Calculated properties

Crystal, Case, Method, Remark, "Lowest single-hop barrier (charge -2, the spare oxide ion moves on) [eV]", "Lowest single-hop barrier (charge 0, the O-O bond passes to another pair of O) [eV]"
interstitial O in amorphous In-Zn oxide (In:Zn = 5:1), mean over sites, HISS, a learned potential made the glass; not checked against measurements; it may sooner change its charge at most sites; a lower hop is often missed, 0.92, 1.90